- α-gallium mononitride, Li–P defect pair (Li$_{Ga}$–P$_{N}$), charge +1, spin 1/2, about C1 symmetry, nucleus: Ga with 3 N at 1.92 to 1.95 Å and 1 P at 2.33 Å, 2.33 Å from the atom with the most spin, mean of 2 alike: HSE06 (remark: this charge is never the stable one; the isotropic part lacks core polarization) isotropic hyperfine parameter a(⁶⁹Ga) 9.06 MHz, axial hyperfine coupling constant b of ⁶⁹Ga (with A∥ = a + 2b) 11.7 MHz